r²SCAN on r²SCAN+rVV10 geometries predicts that a C atom (bonded to O and 2 C, and to O of the surface) of intact adsorbed acetylacetone (enol) on hydroxylated (0001) surface of wurtzite ZnO with 5.6 bridging OH groups per nm² (adsorbate coverage of 0.92 per nm²) (remark: the slab has an unscreened polarization field; at best metastable, as a reacted form is lower; a bond of the surface opens) has a net Bader charge of the carbon atom in the ground state of 1.09 e, a final-state partial charge on C from Bader analysis, including the charge of the core hole of -0.02 e and a number of electrons gained by the adsorbate on core-hole formation from Bader analysis, which overestimates the charge transfer of 0.77.
G0W0@ωB97X-D3(BJ)//ωB97X-D3(BJ) gives gaseous AlCl(NiPr2) (name: chloro(diisopropylamido)aluminium) (remark: not checked against measurements) a binding energy of occupied level 19, counted from the highest, with levels of like energy grouped of 22.4 eV, a binding energy of occupied level 20, counted from the highest, with levels of like energy grouped of 23.2 eV, a binding energy of occupied level 21, counted from the highest, with levels of like energy grouped of 24.5 eV, a binding energy of occupied level 22, counted from the highest, with levels of like energy grouped of 24.6 eV, a binding energy of occupied level 23, counted from the highest, with levels of like energy grouped of 24.9 eV and a binding energy of occupied level 24, counted from the highest, with levels of like energy grouped of 27.5 eV.
HSE06 at r²SCAN's lattice gives N on C's site next to Sn on C's site in C (Fd-3m) (charge 0, Cs symmetry, atom: the defect's N, with 2 C and 1 Sn as neighbours) a highest single-atom vibrational wavenumber with all other atoms frozen of 1078 cm⁻¹.
HSE06 on r²SCAN geometries gives Sb on Al's site at the Sb core of the 30° Shockley partial in AlSb (F-43m) (Burgers vector 1/6⟨112⟩, line along ⟨110⟩, glide plane (111), core structure: glide set, with its core atoms paired along the line, one defect per 17.5 Å of line) (remark: the same calculation in r2SCAN missed its lab check in Si) a defect–dislocation binding energy for q = 0, positive for attraction of 0.84 eV.
HSE06-D3(BJ)//r²SCAN+rVV10 predicts that the reaction I* + H* → HI(g) (recombinative desorption) at facing atoms of two dimer rows (Si-I and Si-H) on otherwise clean Si(001)-2×1 (2.36 nm² cell) (remark: r2SCAN+rVV10 missed its lab check on barriers; a spin crossing wasn't calculated; a state with two lone dangling bonds may have a lower, spin-polarized form; no saddle was found) has an energy barrier of 2.84 eV.
HSE06 on r²SCAN+rVV10 geometries predicts that polar orthorhombic ZrO2 (space group Pca2_1) with 3.12% of the cations replaced by La and 3.12% by V (unstressed, one Zr30LaVO64 SQS, +P to −P along the lowest unconstrained path located, 32 f.u. switched) (remark: not checked against measurements) has a polarization reversal barrier of 12.5 meV per formula unit.
r²SCAN+rVV10 gives a loss peak (mostly the O-H stretch of OH bonded to Ga) in the infrared difference spectrum (after less before, reacting groups only, field normal to the surface, 20 cm-1 line width) of the step O-H* + O-SiH3* → (O)2SiH2* + H2 (earlier: SiH3(NiPr2) binds at O-H and loses NiPr2 as HNiPr2) on amorphous InGaZnO4 with 6.9 OH/nm² (supercell cross-section 1.2 nm²) (remark: not checked against measurements; one small patch, and a learned potential made the glass; the product may have lower forms) an IR int. loss (normalized per cell, height-matched single line) of 4.7 km/mol.
DFT-PBEsol predicts that O diffusion along the coherent interface of W(001) with TiN(001) (periodic interface cell with 1:1 surface cells, 0° between the lattices, TiN strain 5.9% × 5.9%) (remark: the same calculation in r2SCAN missed its lab check; an idealized interface) has a ΔE_sub of O relative to the most stable O state there of 1.45 eV and an energy of the O interstitial relative to the lowest-energy O configuration there of 0.00 eV.
rev-vdW-DF2 predicts that NH2 adsorbed on Rh(211) precovered with 9.4 NH per nm² (1.07 nm² cell) has a sum of net atomic Bader charges over the adsorbate of -0.26 e, a change in work function due to adsorption of -0.27 eV and a wavenumber of the stiffest harmonic adsorbate mode of 3414 cm⁻¹.
r²SCAN-D4//ωB97X-D3(BJ) gives the reactant complex of the gas-phase reaction Rh(Me-amd)(CO) + HI → RhH(Me-amd)I(CO) (oxidative addition) (singlet; Me-amd: N,N'-dimethylacetamidinate) (remark: not checked against measurements) a relative enthalpy ΔH at 298 K (isolated reactants taken as zero) of -95.3 kJ/mol.
harmonic transition-state theory on r²SCAN+rVV10//rev-vdW-DF2 predicts that the reaction Ni(CH2CHCH2)2* → Ni(CH2CHCH2)(CH2CCH2)* + H* on Ni-terminated δ-Ni2Si(100) (axes b < a < c) precovered with 2.9 N(CH3)2 per nm² (1.05 nm² cell) (remark: the same calculation in rev-vdW-DF2 missed its lab check on clean surfaces' barriers; the layer rearranges into a higher form than its reference, and a lower one may exist; an adsorbed state may be short-lived; may be too fast, as any rise to the separated fragments isn't counted) has a log10 of the forward rate constant in s⁻¹ at 200 °C of 6.5, a log10 of the forward rate constant in s⁻¹ at 300 °C of 7.7 and a log10 of the forward rate constant in s⁻¹ at 400 °C of 8.6.
rev-vdW-DF2//r²SCAN+rVV10 gives the reaction In(acnac)2* + F* → In vacancy + InF(acnac)2(g) (acnac = 4-iminopent-2-en-2-olate) at a top In atom (originally bonded to 6 F) on InF3(01-12) surface (1.17 nm^2 surface supercell) (remark: not checked against measurements; a state may be metastable; crowded by its periodic images) an energy cost of releasing the etch product from the surface into the gas phase of 3.74 eV.
LAK on r²SCAN geometries predicts that an O atom (bonded to 1 Ga and 2 Zn; 3.33 Å from the defect) at interstitial H (charge +1; as a hydroxyl; nearest metals Ga at 2.3 Å, Ga at 2.5 Å, Ga at 2.5 Å, Ga at 2.7 Å and Zn at 2.8 Å) in amorphous Ga-Zn oxide (Ga:Zn = 2:1) (remark: such values missed their lab check; a learned potential made the glass; includes a lasting rearrangement of the glass) has a nuclear quadrupole coupling constant C_Q of ¹⁷O of 5.07 MHz.
r²SCAN+rVV10 gives polar o-HfO2 with 6.25% of the cations replaced by Sr and 3.12% of the O sites left vacant as compensation (film orientation (111), biaxial strain 0%, one Hf30Sr2O62 SQS, switching path: uniform, polar ↔ spacer layer swap) (remark: this method missed its lab check; real films switch at far lower fields) an intrinsic coercive field for forward switching, from the steepest slope of the energy path of 8.2 MV/cm and an intrinsic E_c from the steepest slope of the path (backward) of 4.1 MV/cm.
RPBE//r²SCAN+rVV10 gives the reaction 1/2 S2(g) → S(surface) on initially clean NiSi(010) (Pnma setting, b the shortest axis) after adsorption of 7.1 S/nm² (1.13 nm^2 surface supercell) (remark: not checked against measurements; a rebuilt layer, which a real surface needn't reach; the starting surface has a lower form) a mean energy change of the reaction on going from zero to this coverage of -1.86 eV and a mean energy change of the reaction on going from 3.5 nm⁻² to this coverage of -1.59 eV.
optB88-vdW on rev-vdW-DF2 geometries predicts that an ordered monolayer of the thiol C6H5F9S (R-SH → RS* + H*, R = 1H,1H,2H,2H-perfluorohexyl, H* on a surface anion) on bare rutile TiO2(110) (3.49 molecules per nm², 2 per cell) (remark: this kind of calculation missed its lab check; sensitive to the slab's thickness; such changes were mostly too negative; protons moved, so the layer isn't quite the equation's product) has a WF shift vs. uncoated substrate (flat-band vacuum-level step) of 0.14 eV.
PBEsol on HSE06 geometries gives the vacancy–hydrogen complex (V(Ge)–H(i)) in α-quartz GeO2 (charge 0, spin 1/2, about C1 symmetry, nucleus: Ge with 4 O at 1.73 to 1.78 Å, 1.78 Å from the atom with the most spin) (remark: the isotropic part lacks core polarization) an isotropic ⁷³Ge hyperfine constant of 23.9 MHz and an anisotropic ⁷³Ge hyperfine coupling constant b (A∥ = a + 2b) of 0.29 MHz.
HSE06 on r²SCAN geometries gives an O atom (bonded to 2 In and 1 Zn at 1.92 to 2.22 Å) in a-In–Ga–Zn–O with cation ratio In:Ga:Zn = 3:1:1 (no defects, quench #5) (remark: such values missed their lab check; a learned potential made the glass) a nuclear quadrupole coupling constant C_Q of ¹⁷O of 5.73 MHz.
TASK on r²SCAN geometries gives C-doped AlP (F-43m, 7.6×10²⁰ cm⁻³, 3.12% of P sites substituted) (periodic charge-neutral doping, pristine r2SCAN lattice constants, SOC not included) (remark: not checked against measurements) a v_doped/v_undoped (band velocity at the Fermi surface, supercell folding corrected) of 0.98, a spectral weight of the unfolded band at the Fermi surface of 97 %, a C band character at E_F of 2.1 % and a projection of the pristine host band onto the atom the dopant replaces, at the Fermi surface of 2.6 %.
DD-RSH-CAM gives platinum in an interstitial position in CdTe (remark: a lower state may be missing; spin-orbit coupling matters here, and is left out; less sure for a partly filled d or f shell; this method missed its lab check) a (+/0) CTL above the VBM of 0.53 eV and a (+/0) CTL below the CBM of 1.43 eV.
ωB97X-D3(BJ) predicts that gaseous MnCp(CO)(NCMe)⁺ (sextet, cation of: (acetonitrile)(carbonyl)(cyclopentadienyl)manganese) (remark: a ground state's spin is unsure) has a Hirshfeld fragment spin population ρ_spin of the carbonyl ligand of 0.07 and a Hirshfeld spin population on the acetonitrile ligand of 0.10.
HSE06 ΔSCF on r²SCAN+rVV10 geometries gives a C atom (bonded to 3 H and Ga; C-Ga 1.98 Å) of intact adsorbed GaMe3 on NH2/H-terminated AlN(10-10) (one NH2 on each top-layer Al, one H on each top-layer N) (adsorbate coverage of 1.08 per nm²) (remark: its lab check passed, but had no case like this) an E_B(C 1s) (adsorbate-free surface E_vac = 0, calibrated to one experimental line) of 287.40 eV.
HISS gives the near-interfacial Pt_Si defect with H incorporated in Si4O5N2-on-Si(001) (at a depth of 3.4 Å in the Si from interface 1) (remark: one site in one model; shallow levels aren't counted) a stable charge state at the Si VBM of 1 e and a stable charge state at the Si CBM of -1 e.
r²SCAN+rVV10 predicts that a short-circuited TiN(111)/Hf0.5Zr0.5O2(001)/TiN(111) capacitor with a polar Pca2_1 film and Ti-terminated electrodes (8 cation planes thick, ordered alloy, rock-salt TiN strained to fit the film, abrupt single-domain model, polarization counted from cubic fluorite, with Hf in place of all the outermost cations at its top interface, polarized away from the top interface) (remark: not checked against measurements; the film became distorted at an interface; the reference film became distorted at an interface) has a top-interface n-type SBH change from its stoichiometric value of -0.09 eV.